Simulation summary

## K2NaH2F (Cm)
r²SCAN results
average bond length from K to its 6 closest atoms: 2.685 Å
average bond length from Na to its 6 closest atoms: 2.567 Å